Task: estimate the r2SCAN with HSE06 band edges result for W on Ta's site in β-Li3TaO4 in C2/c.
Answer: zero-phonon line (ZPL) for hole capture at q = 0 4.47 eV, relaxation energy for hole capture in charge state 0 1.26 eV, mean phonon energy ħω for hole capture at q = 0 80 meV, lower limit of the Huang-Rhys parameter for hole capture at q = 0 15.8, classical barrier ΔE_b for non-radiative hole capture in the 0 charge state 2.06 eV and emission peak energy for radiative hole capture in charge state 0 3.22 eV

Q: What does r2SCAN with HSE06 band edges give for interstitial W in ceria (CeO2) in Fm-3m (remark: further charges may be stable)?
A: The zero-phonon energy for electron capture at a centre of charge +6 is 1.83 eV.

Q: What does r2SCAN with HSE06 band edges give for Nb on Hf's site in HfAs2O7 in P21/c (remark: further charges may be stable)?
A: The zero-phonon line (ZPL) for hole capture at q = -1 is 4.13 eV.

Q: What does r2SCAN with HSE06 band edges give for a niobium monovacancy in orthorhombic BaNb2O6 in Pbam, No. 55?
A: The zero-phonon energy for electron capture at a centre of charge -1 is 2.05 eV.

Q: What does r2SCAN+rVV10 with HSE06 band edges give for a substitutional rhenium impurity at the boron site in h-BN in P63/mmc, No. 194?
A: The zero-phonon energy for electron capture at a centre of charge +1 is 3.24 eV, the Franck–Condon shift for electron capture at charge +1 is 0.45 eV, the mean energy of the phonons coupled to electron capture by a center of charge +1 is 107 meV, the PL band maximum ħω_max for radiative capture of a CBM electron in charge state +1 is 2.79 eV and the emission linewidth at 300 K for electron capture by the +1 charge state is 0.53 eV.

Task: estimate the r2SCAN with HSE06 band edges result for Nb on Hf's site in Ca2Hf7O16 in R-3 (site 3a at 0 0 0) (remark: further charges may be stable).
Answer: zero-phonon line (ZPL) for hole capture at q = 0 4.25 eV, relaxation energy for hole capture in charge state 0 1.10 eV, mean phonon energy ħω for hole capture at q = 0 73 meV, lower limit of the Huang-Rhys parameter for hole capture at q = 0 14.9, classical barrier ΔE_b for non-radiative hole capture in the 0 charge state 2.28 eV and emission peak energy for radiative hole capture in charge state 0 3.16 eV

Q: What does r2SCAN with HSE06 band edges give for antisite niobium on the magnesium sublattice in corundum-type Mg4Nb2O9 (4d site at (1/3, 2/3, 0.31))?
A: The zero-phonon line (ZPL) for hole capture at q = +2 is 3.50 eV, the relaxation energy for hole capture in charge state +2 is 1.17 eV, the mean phonon energy ħω for hole capture at q = +2 is 71 meV, the lower limit of the Huang-Rhys parameter for hole capture at q = +2 is 16.5, the classical barrier ΔE_b for non-radiative hole capture in the +2 charge state is 1.16 eV and the emission peak energy for radiative hole capture in charge state +2 is 2.33 eV.

Q: What does r2SCAN with HSE06 band edges give for a substitutional tungsten impurity at the tantalum site in monoclinic SrTaF7 in P21/m, No. 11 (remark: Its formation energy is below zero at every Fermi level, so either the crystal takes up this defect in bulk, or a competing phase that would limit it isn't listed)?
A: The zero-phonon line (ZPL) for hole capture at q = 0 is 4.86 eV, the relaxation energy for hole capture in charge state 0 is 1.36 eV, the mean phonon energy ħω for hole capture at q = 0 is 67 meV, the lower limit of the Huang-Rhys parameter for hole capture at q = 0 is 20.3, the classical barrier ΔE_b for non-radiative hole capture in the 0 charge state is 2.26 eV and the emission peak energy for radiative hole capture in charge state 0 is 3.50 eV.

Task: estimate the r2SCAN with HSE06 band edges result for interstitial niobium in tetragonal LaNbO4 in I41/a, No. 88 (remark: further charges may be stable).
Answer: zero-phonon energy for electron capture at a centre of charge +5 3.12 eV, Franck–Condon shift for electron capture at charge +5 0.81 eV, mean energy of the phonons coupled to electron capture by a center of charge +5 64 meV, lower bound on the Huang–Rhys factor S for electron capture in charge state +5 12.7, classical electron capture barrier for charge state +5 1.64 eV and PL band maximum ħω_max for radiative capture of a CBM electron in charge state +5 2.31 eV

Q: What does r2SCAN with HSE06 band edges give for a substitutional vanadium impurity at the yttrium site in monoclinic Cs3Y(PO4)2 in P21, No. 4 (Wyck. 2a, frac. coords. 0.16 0.15 0.66)?
A: The zero-phonon energy for electron capture at a centre of charge +1 is 3.64 eV, the Franck–Condon shift for electron capture at charge +1 is 1.17 eV, the mean energy of the phonons coupled to electron capture by a center of charge +1 is 94 meV, the classical electron capture barrier for charge state +1 is 1.31 eV, the PL band maximum ħω_max for radiative capture of a CBM electron in charge state +1 is 2.47 eV and the emission linewidth at 300 K for electron capture by the +1 charge state is 0.80 eV.

Q: What does r2SCAN with HSE06 band edges give for a substitutional ruthenium impurity at the hafnium site in ferroelectric orthorhombic HfO2?
A: The zero-phonon energy for electron capture at a centre of charge 0 is 3.21 eV, the Franck–Condon shift for electron capture at charge 0 is 0.90 eV, the mean energy of the phonons coupled to electron capture by a center of charge 0 is 67 meV, the lower bound on the Huang–Rhys factor S for electron capture in charge state 0 is 13.5, the classical electron capture barrier for charge state 0 is 1.49 eV and the PL band maximum ħω_max for radiative capture of a CBM electron in charge state 0 is 2.32 eV.

Q: What does r2SCAN with HSE06 band edges give for antisite titanium on the hafnium sublattice in tetragonal ordered BaHf0.5Ti0.5O3 in P4mm, No. 99?
A: The zero-phonon energy for electron capture at a centre of charge +1 is 3.55 eV, the Franck–Condon shift for electron capture at charge +1 is 0.91 eV, the mean energy of the phonons coupled to electron capture by a center of charge +1 is 57 meV, the lower bound on the Huang–Rhys factor S for electron capture in charge state +1 is 15.8, the classical electron capture barrier for charge state +1 is 1.93 eV and the PL band maximum ħω_max for radiative capture of a CBM electron in charge state +1 is 2.64 eV.

Q: What does r2SCAN with HSE06 band edges give for interstitial Al in chalcopyrite GaAlAs2 in I-42d (remark: further charges may be stable)?
A: The zero-phonon energy for electron capture at a centre of charge +3 is 1.51 eV, the Franck–Condon shift for electron capture at charge +3 is 0.07 eV, the PL band maximum ħω_max for radiative capture of a CBM electron in charge state +3 is 1.44 eV and the emission linewidth at 300 K for electron capture by the +3 charge state is 0.14 eV.

Q: What does r2SCAN with HSE06 band edges give for interstitial barium in tetragonal BaMoO4 (remark: further charges may be stable)?
A: The zero-phonon line (ZPL) for hole capture at q = +1 is 4.07 eV, the relaxation energy for hole capture in charge state +1 is 1.51 eV, the emission peak energy for radiative hole capture in charge state +1 is 2.56 eV and the full width at half maximum of the emission band at 300 K for hole capture at charge +1 is 0.77 eV.

Q: What does r2SCAN with HSE06 band edges give for interstitial Rb in Rb2Na3ReO6 in C2/m (remark: further charges may be stable)?
A: The zero-phonon line (ZPL) for hole capture at q = 0 is 2.54 eV, the relaxation energy for hole capture in charge state 0 is 0.74 eV, the mean phonon energy ħω for hole capture at q = 0 is 75 meV, the lower limit of the Huang-Rhys parameter for hole capture at q = 0 is 9.8, the classical barrier ΔE_b for non-radiative hole capture in the 0 charge state is 1.10 eV and the emission peak energy for radiative hole capture in charge state 0 is 1.80 eV.

Q: What does r2SCAN with HSE06 band edges give for interstitial tungsten in monoclinic Ba2WO3F4 in Cc, No. 9 (remark: further charges may be stable)?
A: The zero-phonon line (ZPL) for hole capture at q = +4 is 3.00 eV, the relaxation energy for hole capture in charge state +4 is 1.50 eV, the emission peak energy for radiative hole capture in charge state +4 is 1.50 eV and the full width at half maximum of the emission band at 300 K for hole capture at charge +4 is 0.78 eV.